Computed values

crystal; symmetry; case; theory; result
Li5TlO4; P2/m; -; hybrid DFT (HSE06); mean distance between the thallium site and the 6 closest atoms 2.302 angstrom
Ni3In2Bi; P6/mmm; -; SevenNet-0 (machine-learned potential); atomic volume 18.1 Å^3/atom
Sn2SiGe2; R3m; at 4 GPa; rev-vdW-DF2; calculated bandgap energy 0.00 eV
Y2C (yttrium hypocarbide); P-3m1, no. 164; -; DFT (PBEsol); formation enthalpy -0.31 eV per atom